{"formula": "P-4m2 Si3Ge doped with 1.5×10²¹ cm⁻³ Bi (4.17% of the Si sites)", "case": "ordered alloy, periodic array of neutral dopants, site beside 2 Si and 2 Ge, at the undoped r2SCAN lattice, site symmetry mm2, no spin-orbit coupling", "xc": "LAK on r²SCAN geometries", "remark": "not checked against measurements; another form is close in energy, and other methods may prefer it", "shift of the valence band edge on doping (aligned at the host's cores) [eV]": -0.032, "spectral weight kept by the valence band edge [%]": 96, "share of the valence band edge on Bi [%]": 6.5, "shift of the conduction band edge on doping (aligned at the host's cores) [eV]": -0.071, "spectral weight kept by the conduction band edge [%]": 96, "share of the conduction band edge on Bi [%]": 2.8}
{"formula": "c-Ge (Fd-3m) at a substitutional Al doping level of 8.1×10²⁰ cm⁻³ (atomic fraction 1.85%)", "case": "periodic neutral impurities, r2SCAN lattice of the undoped host, spin-orbit coupling neglected, conduction band minimum taken at the L point", "xc": "LAK on r²SCAN geometries", "remark": "not checked against measurements", "shift of the valence band edge on doping (aligned at the host's cores) [eV]": 0.096, "spectral weight kept by the valence band edge [%]": 97, "share of the valence band edge on Al [%]": 1.8, "shift of the conduction band edge on doping (aligned at the host's cores) [eV]": 0.075, "spectral weight kept by the conduction band edge [%]": 97, "share of the conduction band edge on Al [%]": 0.5}
{"formula": "3C-SiC:Sb (F-43m, [Sb] = 1.8×10²¹ cm⁻³, 3.7% of Si sites)", "case": "periodically repeated neutral dopants, lattice constants fixed at the undoped r2SCAN values, no SOC", "xc": "r²SCAN", "remark": "not checked against measurements", "shift of the valence band edge on doping (aligned at the host's cores) [eV]": -0.070, "spectral weight kept by the valence band edge [%]": 99, "share of the valence band edge on Sb [%]": 1.9, "shift of the conduction band edge on doping (aligned at the host's cores) [eV]": -0.103, "spectral weight kept by the conduction band edge [%]": 99, "share of the conduction band edge on Sb [%]": 9.3}
{"formula": "GaAs:Si (F-43m, N_Si = 3.4×10²⁰ cm⁻³, 1.56% of As sites)", "case": "periodically repeated neutral dopants, lattice constants fixed at the undoped r2SCAN values, no SOC", "xc": "LAK on r²SCAN geometries", "remark": "not checked against measurements", "shift of the valence band edge on doping (aligned at the host's cores) [eV]": 0.067, "spectral weight kept by the valence band edge [%]": 95, "share of the valence band edge on Si [%]": 2.8, "shift of the conduction band edge on doping (aligned at the host's cores) [eV]": 0.039, "spectral weight kept by the conduction band edge [%]": 97, "share of the conduction band edge on Si [%]": 0.2}
{"formula": "arsenic-doped 2H-WS2 (P63/mmc) at a doping level of 7.7×10²⁰ atoms/cm³ (2.08% S-site substitution)", "case": "neutral dopants periodically arranged in the layered bulk, cell fixed to the undoped r2SCAN+rVV10 one, spin-orbit interaction omitted", "xc": "LAK on r²SCAN+rVV10 geometries", "remark": "not checked against measurements", "shift of the valence band edge on doping (aligned at the host's cores) [eV]": 0.087, "spectral weight kept by the valence band edge [%]": 97, "share of the valence band edge on As [%]": 2.0, "shift of the conduction band edge on doping (aligned at the host's cores) [eV]": 0.023, "spectral weight kept by the conduction band edge [%]": 97, "share of the conduction band edge on As [%]": 0.2}
{"formula": "InGaZnO4 (R3m) with Sn on 11.1% of the Ga sites (1.4×10²¹ cm⁻³)", "case": "crystal with Ga and Zn in separate layers, periodic array of neutral dopants, at the undoped r2SCAN lattice, no spin-orbit coupling", "xc": "LAK on r²SCAN geometries", "remark": "not checked against measurements", "shift of the valence band edge on doping (aligned at the host's cores) [eV]": -0.038, "spectral weight kept by the valence band edge [%]": 97, "share of the valence band edge on Sn [%]": 0.1, "shift of the conduction band edge on doping (aligned at the host's cores) [eV]": -0.166, "spectral weight kept by the conduction band edge [%]": 98, "share of the conduction band edge on Sn [%]": 5.3}
{"formula": "c-Ge (Fd-3m) at a substitutional Sb doping level of 6.8×10²⁰ cm⁻³ (atomic fraction 1.56%)", "case": "periodic neutral impurities, r2SCAN lattice of the undoped host, spin-orbit coupling neglected, conduction band minimum taken at the L point", "xc": "LAK on r²SCAN geometries", "remark": "not checked against measurements", "shift of the valence band edge on doping (aligned at the host's cores) [eV]": -0.051, "spectral weight kept by the valence band edge [%]": 100, "share of the valence band edge on Sb [%]": 2.2, "shift of the conduction band edge on doping (aligned at the host's cores) [eV]": -0.059, "spectral weight kept by the conduction band edge [%]": 99, "share of the conduction band edge on Sb [%]": 2.8}
{"formula": "InGaZnO4 (R3m) with H on 1.56% of the O sites (7.7×10²⁰ cm⁻³)", "case": "crystal with Ga and Zn in separate layers, periodic array of neutral dopants, site beside 1 Ga and 3 Zn, at the undoped r2SCAN lattice, no spin-orbit coupling", "xc": "TASK on r²SCAN geometries", "remark": "not checked against measurements", "shift of the valence band edge on doping (aligned at the host's cores) [eV]": -0.057, "spectral weight kept by the valence band edge [%]": 86, "share of the valence band edge on H [%]": 0.0, "shift of the conduction band edge on doping (aligned at the host's cores) [eV]": 0.046, "spectral weight kept by the conduction band edge [%]": 96, "share of the conduction band edge on H [%]": 1.0}
{"formula": "heavily doped InGaZnO4 (R3m) in which 1.4×10²¹ niobium atoms per cm³ replace 11.1% of the zinc atoms", "case": "periodically doped crystal, Ga and Zn segregated by layer, neutral dopants, cell held at the pristine r2SCAN size and shape, no spin-orbit interaction", "xc": "HSE06 on r²SCAN geometries", "remark": "not checked against measurements; its carriers are neither clearly free nor bound", "shift of the valence band edge on doping (aligned at the host's cores) [eV]": -0.176, "spectral weight kept by the valence band edge [%]": 66, "share of the valence band edge on Nb [%]": 0.3, "spin splitting of the valence band edge (minority minus majority) [eV]": 0.006, "shift of the conduction band edge on doping (aligned at the host's cores) [eV]": -0.138, "spectral weight kept by the conduction band edge [%]": 98}
{"formula": "1.3×10²¹ cm⁻³ B-doped SiC (polytype 4H, P63mc, Si-site dopant fraction 2.78%)", "case": "neutral impurity under periodic boundary conditions, hexagonal-layer site surrounded by 4 C, site-symmetry group 3m, cell held at the undoped r2SCAN lattice, without spin-orbit coupling", "xc": "HSE06 on r²SCAN geometries", "remark": "not checked against measurements; another form is close in energy, and other methods may prefer it", "shift of the valence band edge on doping (aligned at the host's cores) [eV]": 0.237, "spectral weight kept by the valence band edge [%]": 93, "share of the valence band edge on B [%]": 1.8, "shift of the conduction band edge on doping (aligned at the host's cores) [eV]": 0.115, "spectral weight kept by the conduction band edge [%]": 99, "share of the conduction band edge on B [%]": 0.2}
{"formula": "InAs:Te (F-43m, N_Te = 6.6×10²⁰ cm⁻³, 3.7% of As sites)", "case": "ordered neutral dopants, r2SCAN+rVV10 lattice parameters of the pristine host, spin-orbit coupling neglected", "xc": "TASK on r²SCAN geometries", "remark": "not checked against measurements", "shift of the valence band edge on doping (aligned at the host's cores) [eV]": -0.062, "spectral weight kept by the valence band edge [%]": 99, "share of the valence band edge on Te [%]": 2.5, "shift of the conduction band edge on doping (aligned at the host's cores) [eV]": -0.035, "spectral weight kept by the conduction band edge [%]": 99, "share of the conduction band edge on Te [%]": 1.1}
{"formula": "ZnO (P63mc) with H on 2.78% of the O sites (1.2×10²¹ cm⁻³)", "case": "periodic array of neutral dopants, at the undoped r2SCAN lattice, site symmetry 3m, no spin-orbit coupling", "xc": "TASK on r²SCAN geometries", "remark": "not checked against measurements; another form is close in energy, and other methods may prefer it", "shift of the valence band edge on doping (aligned at the host's cores) [eV]": -0.029, "spectral weight kept by the valence band edge [%]": 88, "share of the valence band edge on H [%]": 0.0, "shift of the conduction band edge on doping (aligned at the host's cores) [eV]": 0.121, "spectral weight kept by the conduction band edge [%]": 96, "share of the conduction band edge on H [%]": 2.2}
{"formula": "1.0×10²¹ cm⁻³ As-doped SiC (polytype 4H, P63mc, Si-site dopant fraction 2.08%)", "case": "charge-neutral periodic doping, quasicubic site bonded to 4 carbon atoms, cell fixed to the undoped r2SCAN lattice, dopant site symmetry 3m, no spin-orbit interaction", "xc": "LAK on r²SCAN geometries", "remark": "not checked against measurements; another form is close in energy, and other methods may prefer it", "shift of the valence band edge on doping (aligned at the host's cores) [eV]": -0.033, "spectral weight kept by the valence band edge [%]": 99, "share of the valence band edge on As [%]": 0.3, "shift of the conduction band edge on doping (aligned at the host's cores) [eV]": -0.072, "spectral weight kept by the conduction band edge [%]": 99, "share of the conduction band edge on As [%]": 4.2}
{"formula": "ZnO (P63mc) with La on 6.25% of the Zn sites (2.6×10²¹ cm⁻³)", "case": "periodic array of neutral dopants, at the undoped r2SCAN lattice, no spin-orbit coupling", "xc": "r²SCAN", "remark": "not checked against measurements", "shift of the valence band edge on doping (aligned at the host's cores) [eV]": 0.043, "spectral weight kept by the valence band edge [%]": 74, "share of the valence band edge on La [%]": 0.1, "shift of the conduction band edge on doping (aligned at the host's cores) [eV]": 0.065, "spectral weight kept by the conduction band edge [%]": 86, "share of the conduction band edge on La [%]": 3.0}
{"formula": "B-doped Si3Ge (P-4m2, 2.08% of Si sites substituted, 7.5×10²⁰ cm⁻³)", "case": "ordered alloy, periodic array of neutral dopants, site beside 4 Si, at the undoped r2SCAN lattice, site symmetry -42m, no spin-orbit coupling", "xc": "LAK on r²SCAN geometries", "remark": "not checked against measurements; another form is close in energy, and other methods may prefer it", "shift of the valence band edge on doping (aligned at the host's cores) [eV]": 0.085, "spectral weight kept by the valence band edge [%]": 99, "share of the valence band edge on B [%]": 1.9, "shift of the conduction band edge on doping (aligned at the host's cores) [eV]": 0.036, "spectral weight kept by the conduction band edge [%]": 100, "share of the conduction band edge on B [%]": 0.0}
{"formula": "diamond-cubic Ge (Fd-3m) with 3.12% of its atoms replaced by Sb (1.4×10²¹ cm⁻³)", "case": "periodic neutral impurities, r2SCAN lattice of the undoped host, spin-orbit coupling neglected, conduction band minimum taken at the L point", "xc": "LAK on r²SCAN geometries", "remark": "not checked against measurements", "shift of the valence band edge on doping (aligned at the host's cores) [eV]": -0.092, "spectral weight kept by the valence band edge [%]": 99, "share of the valence band edge on Sb [%]": 4.5, "shift of the conduction band edge on doping (aligned at the host's cores) [eV]": -0.095, "spectral weight kept by the conduction band edge [%]": 99, "share of the conduction band edge on Sb [%]": 4.5}
{"formula": "InAs (F-43m) with C on 1.56% of the As sites (2.8×10²⁰ cm⁻³)", "case": "periodic array of neutral dopants, at the undoped r2SCAN+rVV10 lattice, no spin-orbit coupling", "xc": "r²SCAN", "remark": "not checked against measurements", "shift of the valence band edge on doping (aligned at the host's cores) [eV]": 0.014, "spectral weight kept by the valence band edge [%]": 99, "share of the valence band edge on C [%]": 1.1, "shift of the conduction band edge on doping (aligned at the host's cores) [eV]": -0.029, "spectral weight kept by the conduction band edge [%]": 98, "share of the conduction band edge on C [%]": 1.1}
{"formula": "SnO2 (tetragonal, P42/mnm) with 6.25% Zr occupancy of the Sn site (1.7×10²¹ cm⁻³)", "case": "periodically repeated neutral dopants, lattice constants fixed at the undoped r2SCAN values, no SOC", "xc": "r²SCAN", "remark": "not checked against measurements", "shift of the valence band edge on doping (aligned at the host's cores) [eV]": -0.005, "spectral weight kept by the valence band edge [%]": 100, "share of the valence band edge on Zr [%]": 0.0, "shift of the conduction band edge on doping (aligned at the host's cores) [eV]": 0.278, "spectral weight kept by the conduction band edge [%]": 90, "share of the conduction band edge on Zr [%]": 0.9}
{"formula": "InAs (F-43m) with a substitutional phosphorus concentration of 1.1×10²¹ cm⁻³ (6.25% of the arsenic sublattice)", "case": "ordered neutral dopants, r2SCAN+rVV10 lattice parameters of the pristine host, spin-orbit coupling neglected", "xc": "r²SCAN", "remark": "not checked against measurements", "shift of the valence band edge on doping (aligned at the host's cores) [eV]": -0.022, "spectral weight kept by the valence band edge [%]": 100, "share of the valence band edge on P [%]": 4.0, "shift of the conduction band edge on doping (aligned at the host's cores) [eV]": -0.001, "spectral weight kept by the conduction band edge [%]": 100, "share of the conduction band edge on P [%]": 2.9}
{"formula": "Hf-doped ZnO (P63mc, 6.25% of Zn sites substituted, 2.6×10²¹ cm⁻³)", "case": "periodically repeated neutral dopants, lattice constants fixed at the undoped r2SCAN values, no SOC", "xc": "LAK on r²SCAN geometries", "remark": "not checked against measurements", "shift of the valence band edge on doping (aligned at the host's cores) [eV]": 0.045, "spectral weight kept by the valence band edge [%]": 67, "share of the valence band edge on Hf [%]": 0.1, "shift of the conduction band edge on doping (aligned at the host's cores) [eV]": -0.138, "spectral weight kept by the conduction band edge [%]": 97, "share of the conduction band edge on Hf [%]": 3.4}
{"formula": "O-doped GaN (P63mc, 6.25% of N sites substituted, 2.7×10²¹ cm⁻³)", "case": "periodically repeated neutral dopants, lattice constants fixed at the undoped r2SCAN values, no SOC", "xc": "TASK on r²SCAN geometries", "remark": "not checked against measurements", "shift of the valence band edge on doping (aligned at the host's cores) [eV]": -0.100, "spectral weight kept by the valence band edge [%]": 90, "share of the valence band edge on O [%]": 0.6, "shift of the conduction band edge on doping (aligned at the host's cores) [eV]": -0.478, "spectral weight kept by the conduction band edge [%]": 91, "share of the conduction band edge on O [%]": 5.8}
{"formula": "1.0×10²¹ cm⁻³ Te-doped SiC (polytype 4H, P63mc, C-site dopant fraction 2.08%)", "case": "periodic array of neutral dopants, site beside 4 Si (hexagonal), at the undoped r2SCAN lattice, site symmetry m, no spin-orbit coupling", "xc": "LAK on r²SCAN geometries", "remark": "not checked against measurements; another form is close in energy, and other methods may prefer it", "shift of the valence band edge on doping (aligned at the host's cores) [eV]": 0.125, "spectral weight kept by the valence band edge [%]": 78, "share of the valence band edge on Te [%]": 12}
{"formula": "Si3Ge (space group P-4m2) with substitutional P occupying 1.56% of the Ge sublattice (1.9×10²⁰ atoms/cm³)", "case": "ordered alloy supercell, periodic charge-neutral doping, pristine r2SCAN lattice constants, SOC not included", "xc": "r²SCAN", "remark": "not checked against measurements", "shift of the valence band edge on doping (aligned at the host's cores) [eV]": -0.011, "spectral weight kept by the valence band edge [%]": 98, "share of the valence band edge on P [%]": 0.2, "shift of the conduction band edge on doping (aligned at the host's cores) [eV]": -0.032, "spectral weight kept by the conduction band edge [%]": 98, "share of the conduction band edge on P [%]": 1.6}
{"formula": "4H-SiC (P63mc) with Ge on 6.25% of the Si sites (3.0×10²¹ cm⁻³)", "case": "periodic array of neutral dopants, site beside 4 C (hexagonal), at the undoped r2SCAN lattice, site symmetry 3m, no spin-orbit coupling", "xc": "LAK on r²SCAN geometries", "remark": "not checked against measurements; another form is close in energy, and other methods may prefer it", "shift of the valence band edge on doping (aligned at the host's cores) [eV]": 0.035, "spectral weight kept by the valence band edge [%]": 97, "share of the valence band edge on Ge [%]": 3.5, "shift of the conduction band edge on doping (aligned at the host's cores) [eV]": 0.065, "spectral weight kept by the conduction band edge [%]": 98, "share of the conduction band edge on Ge [%]": 2.7}
{"formula": "diamond-cubic Si (Fd-3m) with 3.12% of its atoms replaced by Sb (1.5×10²¹ cm⁻³)", "case": "periodically repeated neutral dopants, lattice constants fixed at the undoped r2SCAN values, no SOC", "xc": "TASK on r²SCAN geometries", "remark": "not checked against measurements", "shift of the valence band edge on doping (aligned at the host's cores) [eV]": -0.083, "spectral weight kept by the valence band edge [%]": 99, "share of the valence band edge on Sb [%]": 6.3, "shift of the conduction band edge on doping (aligned at the host's cores) [eV]": -0.143, "spectral weight kept by the conduction band edge [%]": 95, "share of the conduction band edge on Sb [%]": 9.3}
{"formula": "InP:Bi (F-43m, N_Bi = 3.1×10²⁰ cm⁻³, 1.56% of P sites)", "case": "ordered neutral dopants, r2SCAN+rVV10 lattice parameters of the pristine host, spin-orbit coupling neglected", "xc": "TASK on r²SCAN geometries", "remark": "not checked against measurements", "shift of the valence band edge on doping (aligned at the host's cores) [eV]": 0.090, "spectral weight kept by the valence band edge [%]": 84, "share of the valence band edge on Bi [%]": 8.9, "shift of the conduction band edge on doping (aligned at the host's cores) [eV]": 0.003, "spectral weight kept by the conduction band edge [%]": 99, "share of the conduction band edge on Bi [%]": 0.4}
{"formula": "heavily fluorine-doped β-Ga2O3 (C2/m) with dopants occupying 5.56% of the oxygen sites (3.2×10²¹ atoms/cm³)", "case": "neutral dopants periodically arranged on C_s sites adjoining 3 Ga (including 1 tetrahedral), undoped lattice constants from r2SCAN, SOC omitted", "xc": "LAK on r²SCAN geometries", "remark": "not checked against measurements; another form is close in energy, and other methods may prefer it", "shift of the valence band edge on doping (aligned at the host's cores) [eV]": -0.103, "spectral weight kept by the valence band edge [%]": 87, "share of the valence band edge on F [%]": 0.4, "shift of the conduction band edge on doping (aligned at the host's cores) [eV]": -0.267, "spectral weight kept by the conduction band edge [%]": 97, "share of the conduction band edge on F [%]": 1.7}
{"formula": "Se-doped GaN (P63mc, 1.39% of N sites substituted, 6.1×10²⁰ cm⁻³)", "case": "periodically repeated neutral dopants, lattice constants fixed at the undoped r2SCAN values, no SOC", "xc": "r²SCAN", "remark": "not checked against measurements", "shift of the valence band edge on doping (aligned at the host's cores) [eV]": -0.010, "spectral weight kept by the valence band edge [%]": 98, "share of the valence band edge on Se [%]": 1.0, "shift of the conduction band edge on doping (aligned at the host's cores) [eV]": -0.014, "spectral weight kept by the conduction band edge [%]": 98, "share of the conduction band edge on Se [%]": 0.4}
{"formula": "SiGe:Sn (F-43m, N_Sn = 8.7×10²⁰ cm⁻³, 3.7% of Si sites)", "case": "ordered alloy supercell, periodic charge-neutral doping, pristine r2SCAN lattice constants, SOC not included", "xc": "r²SCAN", "remark": "not checked against measurements", "shift of the valence band edge on doping (aligned at the host's cores) [eV]": 0.052, "spectral weight kept by the valence band edge [%]": 97, "share of the valence band edge on Sn [%]": 4.8, "shift of the conduction band edge on doping (aligned at the host's cores) [eV]": 0.003, "spectral weight kept by the conduction band edge [%]": 99, "share of the conduction band edge on Sn [%]": 2.0}
{"formula": "SiGe:Ga (F-43m, N_Ga = 2.2×10²⁰ cm⁻³, 0.926% of Ge sites)", "case": "ordered alloy supercell, periodic charge-neutral doping, pristine r2SCAN lattice constants, SOC not included", "xc": "TASK on r²SCAN geometries", "remark": "not checked against measurements", "shift of the valence band edge on doping (aligned at the host's cores) [eV]": 0.044, "spectral weight kept by the valence band edge [%]": 98, "share of the valence band edge on Ga [%]": 1.5, "shift of the conduction band edge on doping (aligned at the host's cores) [eV]": 0.018, "spectral weight kept by the conduction band edge [%]": 99, "share of the conduction band edge on Ga [%]": 0.3}
{"formula": "β-Ga2O3 (C2/m) containing Ge_Ga defects at 6.3×10²⁰ cm⁻³ (1.67% of all Ga sites)", "case": "uncharged dopants in a regular array, each next to 4 oxygen atoms, r2SCAN lattice as before doping, mirror-only site symmetry, SOC ignored", "xc": "LAK on r²SCAN geometries", "remark": "not checked against measurements; another form is close in energy, and other methods may prefer it", "shift of the valence band edge on doping (aligned at the host's cores) [eV]": -0.022, "spectral weight kept by the valence band edge [%]": 98, "share of the valence band edge on Ge [%]": 0.0, "shift of the conduction band edge on doping (aligned at the host's cores) [eV]": -0.068, "spectral weight kept by the conduction band edge [%]": 99, "share of the conduction band edge on Ge [%]": 1.7}
{"formula": "GaN (P63mc) with Ge on 2.78% of the N sites (1.2×10²¹ cm⁻³)", "case": "periodic array of neutral dopants, at the undoped r2SCAN lattice, no spin-orbit coupling", "xc": "HSE06 on r²SCAN geometries", "remark": "not checked against measurements", "shift of the valence band edge on doping (aligned at the host's cores) [eV]": -0.125, "spectral weight kept by the valence band edge [%]": 77, "share of the valence band edge on Ge [%]": 0.9, "spin splitting of the valence band edge (minority minus majority) [eV]": 0.019, "shift of the conduction band edge on doping (aligned at the host's cores) [eV]": 0.093, "spectral weight kept by the conduction band edge [%]": 93}